crystal & case & method & remark & result \\
\hline
gallium zinc oxide (amorphous, 2 Ga per 1 Zn) & O atom (of a hydroxyl; neighbours Ga at 1.99 Å (which has 5 O), Ga at 2.01 Å (5 O); H at 0.966 Å; 0.97 Å from the defect) at interstitial H (charge -1; as a hydroxyl; nearest metals Ga at 2.5 Å, Ga at 2.5 Å, Ga at 2.6 Å, Ga at 3.0 Å and Ga at 3.1 Å) & HSE06 on r2SCAN geometries & such values missed their lab check; a learned potential made the glass; metals trap two of the electrons; includes a lasting rearrangement of the glass & quadrupole coupling C_Q of ¹⁷O -7.12 MHz; field-gradient asymmetry η 0.39 \\
gallium zinc oxide (amorphous, 1 Ga per 1 Zn) & O atom (bonded to 3 Ga; 3.05 Å from the defect) at an O vacancy (charge 0; the missing O was bonded to 2 Ga and 1 Zn; nearest metals Ga at 1.6 Å, Zn at 1.7 Å, Ga at 2.8 Å, Zn at 3.0 Å and Ga at 3.2 Å) & HSE06 on r2SCAN geometries & such values missed their lab check; a learned potential made the glass & quadrupole coupling C_Q of ¹⁷O 5.27 MHz \\
a-InGaZnO (In:Ga:Zn = 1:2:1) & O atom (bonded to 3 Ga; 1.65 Å from the defect) at interstitial H (charge +1; as a hydroxyl; nearest metals Ga at 2.3 Å, In at 2.6 Å, Ga at 2.8 Å, Ga at 2.8 Å and Ga at 2.9 Å) & r²SCAN & such values missed their lab check; a learned potential made the glass & quadrupole coupling C_Q of ¹⁷O 2.90 MHz; field-gradient asymmetry η 0.68 \\
amorphous Ga$_2$O$_3$ (a-Ga$_2$O$_3$) & O atom (bonded to 3 Ga; 3.33 Å from the defect) (the lower in coupling of 2 such) at an O vacancy (charge +2; the missing O was bonded to 3 Ga; nearest metals Ga at 1.7 Å, Ga at 2.0 Å, Ga at 2.8 Å, Ga at 3.3 Å and Ga at 3.3 Å) & r²SCAN & such values missed their lab check; a learned potential made the glass; includes a lasting rearrangement of the glass & quadrupole coupling C_Q of ¹⁷O 6.58 MHz; field-gradient asymmetry η 0.10 \\
indium gallium oxide (amorphous, 2 In per 1 Ga) & O atom (bonded to 3 In and 1 Ga at 1.94 to 2.36 Å), quenched sample no. 4, free of defects & HSE06 on r2SCAN geometries & such values missed their lab check; a learned potential made the glass & quadrupole coupling C_Q of ¹⁷O 3.65 MHz \\
gallium zinc oxide (amorphous, 1 Ga per 2 Zn) & O atom (bonded to 1 Ga and 2 Zn at 1.83 to 2.01 Å), quenched sample no. 6, free of defects & HSE06 on r2SCAN geometries & such values missed their lab check; a learned potential made the glass & quadrupole coupling C_Q of ¹⁷O 4.13 MHz \\
gallium zinc oxide (amorphous, 5 Ga per 1 Zn) & O atom (bonded to 3 Ga; 3.45 Å from the defect) at an O vacancy (charge 0; the missing O was bonded to 3 Ga; nearest metals Ga at 1.5 Å, Ga at 1.6 Å, Ga at 2.3 Å, Ga at 3.4 Å and Ga at 3.4 Å) & LAK on r2SCAN geometries & such values missed their lab check; a learned potential made the glass & quadrupole coupling C_Q of ¹⁷O 3.23 MHz \\
indium gallium oxide (amorphous, 1 In per 1 Ga) & O atom (bonded to 2 In and 2 Ga; to 1 In and 2 Ga without the defect; 3.08 Å from the defect) at an O vacancy (charge +2; the missing O was bonded to 3 In; nearest metals In at 2.7 Å, In at 2.7 Å, Ga at 2.8 Å, In at 2.9 Å and In at 3.2 Å) & r²SCAN & such values missed their lab check; a learned potential made the glass & quadrupole coupling C_Q of ¹⁷O 3.83 MHz; field-gradient asymmetry η 0.40 \\
indium zinc oxide (amorphous, 5 In per 1 Zn) & O atom (bonded to 4 In; 3.14 Å from the defect) at an O vacancy (charge 0; the missing O was bonded to 2 In and 1 Zn; nearest metals Zn at 1.7 Å, In at 2.1 Å, In at 2.5 Å, Zn at 2.7 Å and In at 3.0 Å) & r²SCAN & such values missed their lab check; a learned potential made the glass; it may ionize in a larger cell & quadrupole coupling C_Q of ¹⁷O 3.54 MHz; field-gradient asymmetry η 0.13 \\
amorphous In-Ga-Zn oxide (In:Ga:Zn = 1:4:1) & O atom (bonded to 3 Ga; 2.43 Å from the defect) at interstitial H (charge -1; as H on metal; nearest metals Ga at 1.6 Å, Ga at 1.6 Å, Ga at 2.5 Å, Ga at 3.1 Å and Ga at 3.3 Å) & LAK on r2SCAN geometries & such values missed their lab check; a learned potential made the glass; usually not the lowest form at this charge; includes a lasting rearrangement of the glass & quadrupole coupling C_Q of ¹⁷O -2.68 MHz \\
indium zinc oxide (amorphous, 1 In per 5 Zn) & O atom (bonded to 1 In and 3 Zn; 1.66 Å from the defect) at interstitial H (charge -1; as a hydroxyl; nearest metals Zn at 2.4 Å, Zn at 2.4 Å, Zn at 2.7 Å, Zn at 2.7 Å and Zn at 3.0 Å) & LAK on r2SCAN geometries & such values missed their lab check; a learned potential made the glass; it may ionize in a larger cell; metals trap two of the electrons, and in HSE06 such forms are almost never as stable as charge +1; includes a lasting rearrangement of the glass & quadrupole coupling C_Q of ¹⁷O 1.88 MHz \\
a-InGaZnO (In:Ga:Zn = 5:1:3) & O atom (bonded to 2 In and 1 Zn; 3.55 Å from the defect) at interstitial H (charge -1; as a hydroxyl; nearest metals Zn at 2.6 Å, Zn at 2.6 Å, In at 2.6 Å, In at 2.6 Å and Ga at 2.7 Å) & LAK on r2SCAN geometries & such values missed their lab check; a learned potential made the glass; metals trap two of the electrons, and in HSE06 such forms are almost never as stable as charge +1; includes a lasting rearrangement of the glass & quadrupole coupling C_Q of ¹⁷O 5.12 MHz \\
a-InGaZnO (In:Ga:Zn = 2:3:1) & O atom (bonded to 1 In and 2 Ga; 2.68 Å from the defect) at an O vacancy (charge +2; the missing O was bonded to 1 In and 2 Ga; nearest metals In at 2.0 Å, Ga at 2.3 Å, Ga at 2.5 Å, Ga at 3.5 Å and Ga at 3.7 Å) & r²SCAN & such values missed their lab check; a learned potential made the glass; includes a lasting rearrangement of the glass & quadrupole coupling C_Q of ¹⁷O 3.62 MHz; field-gradient asymmetry η 0.85 \\
a-InGaZnO (In:Ga:Zn = 3:1:1) & O atom (bonded to 4 In; 3.54 Å from the defect) at an O vacancy (charge 0; the missing O was bonded to 4 In; nearest metals In at 1.8 Å, In at 2.1 Å, In at 2.4 Å, In at 2.6 Å and In at 3.8 Å) & HSE06 on r2SCAN geometries & such values missed their lab check; a learned potential made the glass & quadrupole coupling C_Q of ¹⁷O -1.93 MHz \\
a-InGaZnO (In:Ga:Zn = 5:1:6) & O atom (bonded to 3 In and 1 Zn; 3.97 Å from the defect) at interstitial H (charge -1; as H on metal; nearest metals Zn at 1.6 Å, Zn at 1.7 Å, In at 3.1 Å, In at 3.4 Å and Zn at 3.4 Å) & HSE06 on r2SCAN geometries & such values missed their lab check; a learned potential made the glass; usually not the lowest form at this charge; includes a lasting rearrangement of the glass & quadrupole coupling C_Q of ¹⁷O 3.76 MHz \\
a-InGaZnO$_4$ (cooling rate 3 K/ps) & O atom (bonded to 2 Ga and 1 Zn; 3.64 Å from the defect) at an O vacancy holding one H (charge +1; as H on metal; the missing O was bonded to 1 In, 1 Ga and 1 Zn; nearest metals Zn at 1.8 Å, In at 2.0 Å, Ga at 2.5 Å, Ga at 3.3 Å and In at 3.7 Å) & LAK on r2SCAN geometries & such values missed their lab check; a learned potential made the glass & quadrupole coupling C_Q of ¹⁷O 4.69 MHz \\
a-InGaZnO (In:Ga:Zn = 2:1:3) & O atom (bonded to 3 In and 1 Zn; 2.86 Å from the defect) at an O vacancy holding two H (charge 0; as two H on metals; the missing O was bonded to 2 In and 2 Zn; nearest metals In at 2.2 Å, In at 2.2 Å, Zn at 2.4 Å, Zn at 3.1 Å and Zn at 3.1 Å) & LAK on r2SCAN geometries & such values missed their lab check; a learned potential made the glass & quadrupole coupling C_Q of ¹⁷O 1.62 MHz \\
amorphous In-Ga-Zn oxide (In:Ga:Zn = 2:1:1) & O atom (bonded to 3 In and 1 Zn; 2.52 Å from the defect) at interstitial H (charge +1; as a hydroxyl; nearest metals Zn at 2.5 Å, In at 2.5 Å, Ga at 2.7 Å, In at 2.7 Å and In at 2.9 Å) & r²SCAN & such values missed their lab check; a learned potential made the glass; includes a lasting rearrangement of the glass & quadrupole coupling C_Q of ¹⁷O 1.75 MHz; field-gradient asymmetry η 0.12 \\
a-InGaZnO (In:Ga:Zn = 2:1:2) & O atom (bonded to 2 In and 1 Ga; 2.63 Å from the defect) at interstitial H (charge +1; as a hydroxyl; nearest metals Zn at 2.5 Å, Ga at 2.5 Å, Zn at 2.5 Å, In at 2.7 Å and In at 2.7 Å) & HSE06 on r2SCAN geometries & such values missed their lab check; a learned potential made the glass; includes a lasting rearrangement of the glass & quadrupole coupling C_Q of ¹⁷O 4.17 MHz \\
a-InGaZnO (In:Ga:Zn = 1:3:2) & O atom (bonded to 1 In, 1 Ga and 1 Zn; 3.68 Å from the defect) at interstitial H (charge +1; as a hydroxyl; nearest metals Ga at 2.4 Å, In at 2.6 Å, Ga at 2.7 Å, Zn at 2.9 Å and Ga at 3.2 Å) & HSE06 on r2SCAN geometries & such values missed their lab check; a learned potential made the glass & quadrupole coupling C_Q of ¹⁷O 6.02 MHz \\
indium zinc oxide (amorphous, 1 In per 2 Zn) & O atom (bonded to 1 In and 3 Zn at 1.90 to 2.14 Å), quenched sample no. 3, free of defects & r²SCAN & such values missed their lab check; a learned potential made the glass; the sign means little, as η is near 1 & quadrupole coupling C_Q of ¹⁷O 1.42 MHz; field-gradient asymmetry η 0.93 \\
gallium zinc oxide (amorphous, 1 Ga per 5 Zn) & O atom (bonded to 1 Ga and 3 Zn; 3.36 Å from the defect) at an O vacancy with one H 2.3 Å away (charge -1; as H on metal; the missing O was bonded to 1 Ga and 3 Zn; the metals nearest to the vacant site are Zn at 1.3 Å, Ga at 1.5 Å, Zn at 2.0 Å, Zn at 2.4 Å and Zn at 3.5 Å) & HSE06 on r2SCAN geometries & such values missed their lab check; a learned potential made the glass; metals trap two of the electrons, and in HSE06 such forms are almost never as stable as charge +1 & quadrupole coupling C_Q of ¹⁷O 2.36 MHz \\
a-InGaZnO (In:Ga:Zn = 10:1:1) & O atom (bonded to 3 In and 1 Zn; 3.84 Å from the defect) at interstitial H (charge -1; as a hydroxyl; nearest metals In at 2.4 Å, In at 2.7 Å, In at 2.8 Å, Ga at 2.9 Å and In at 3.4 Å) & HSE06 on r2SCAN geometries & such values missed their lab check; a learned potential made the glass; the structure isn't a minimum in HSE06; it may ionize in a larger cell; metals trap two of the electrons, and in HSE06 such forms are almost never as stable as charge +1; includes a lasting rearrangement of the glass & quadrupole coupling C_Q of ¹⁷O 3.70 MHz \\
indium gallium oxide (amorphous, 1 In per 5 Ga) & O atom (bonded to 1 In and 3 Ga; 2.94 Å from the defect) at an O vacancy holding two H (charge +2; as one H on metal and a hydroxyl; the missing O was bonded to 3 Ga; nearest metals Ga at 1.9 Å, Ga at 2.2 Å, Ga at 2.3 Å, In at 3.5 Å and Ga at 3.7 Å) & r²SCAN & such values missed their lab check; a learned potential made the glass & quadrupole coupling C_Q of ¹⁷O 2.65 MHz; field-gradient asymmetry η 0.83 \\
indium gallium oxide (amorphous, 1 In per 2 Ga) & O atom (neighbours Ga at 1.86 Å (which has 4 O), Ga at 1.90 Å (5 O), In at 2.07 Å (5 O); 3.8 Å from the defect) at an O vacancy (charge 0; the missing O was bonded to 1 In and 2 Ga; nearest metals Ga at 1.7 Å, In at 1.8 Å, Ga at 2.4 Å, Ga at 3.4 Å and Ga at 3.4 Å) & LAK on r2SCAN geometries & such values missed their lab check; a learned potential made the glass; it may ionize in a larger cell & quadrupole coupling C_Q of ¹⁷O 4.99 MHz; field-gradient asymmetry η 0.14 \\
amorphous In-Ga-Zn oxide (In:Ga:Zn = 3:2:1) & O atom (bonded to 1 In, 1 Ga and 1 Zn; 3.80 Å from the defect) at interstitial H (charge -1; as H on metal; nearest metals In at 1.8 Å, Ga at 2.0 Å, Zn at 2.0 Å, Ga at 2.8 Å and Ga at 3.1 Å) & HSE06 on r2SCAN geometries & such values missed their lab check; a learned potential made the glass; usually not the lowest form at this charge & quadrupole coupling C_Q of ¹⁷O 5.98 MHz \\
amorphous In-Zn oxide (In:Zn = 1:1) & O atom (neighbours Zn at 1.87 Å (which has 3 O), Zn at 1.94 Å (4 O), Zn at 2.03 Å (4 O), Zn at 2.14 Å (4 O); 2.28 Å from the defect) at an O vacancy (charge +2; the missing O was bonded to 1 In and 2 Zn; nearest metals Zn at 2.1 Å, Zn at 2.1 Å, In at 2.5 Å, In at 3.4 Å and Zn at 3.5 Å) & HSE06 on r2SCAN geometries & such values missed their lab check; a learned potential made the glass & quadrupole coupling C_Q of ¹⁷O 4.61 MHz; field-gradient asymmetry η 0.58 \\
a-InGaZnO (In:Ga:Zn = 4:2:3) & O atom (bonded to 4 In; 2.61 Å from the defect) at an O vacancy holding one H (charge -1; as H on metal; the missing O was bonded to 2 In and 1 Ga; nearest metals In at 1.8 Å, In at 1.8 Å, Ga at 2.1 Å, In at 3.1 Å and Ga at 3.2 Å) & LAK on r2SCAN geometries & such values missed their lab check; a learned potential made the glass; it may ionize in a larger cell; metals trap two of the electrons, and in HSE06 such forms are almost never as stable as charge +1 & quadrupole coupling C_Q of ¹⁷O 1.83 MHz \\
indium zinc oxide (amorphous, 1 In per 3 Zn) & O atom (bonded to 1 In and 3 Zn; 2.17 Å from the defect) at an O vacancy holding one H (charge +1; as H on metal; the missing O was bonded to 1 In and 3 Zn; nearest metals In at 1.8 Å, Zn at 2.1 Å, Zn at 2.2 Å, Zn at 2.2 Å and In at 3.3 Å) & LAK on r2SCAN geometries & such values missed their lab check; a learned potential made the glass & quadrupole coupling C_Q of ¹⁷O -1.85 MHz \\
amorphous In-Zn oxide (In:Zn = 2:1) & O atom (bonded to 4 In at 2.15 to 2.28 Å), defect-free, quenched sample 4 & r²SCAN & such values missed their lab check; a learned potential made the glass & quadrupole coupling C_Q of ¹⁷O 1.68 MHz; field-gradient asymmetry η 0.52 \\
a-InGaZnO (In:Ga:Zn = 1:1:2) & O atom (bonded to 2 In and 2 Zn; to 2 In and 1 Zn without the defect; 3.90 Å from the defect) at interstitial H (charge +1; as a hydroxyl; nearest metals Zn at 2.4 Å, Zn at 2.6 Å, Zn at 2.8 Å, Ga at 2.9 Å and In at 3.0 Å) & HSE06 on r2SCAN geometries & such values missed their lab check; a learned potential made the glass; includes a lasting rearrangement of the glass & quadrupole coupling C_Q of ¹⁷O -2.07 MHz \\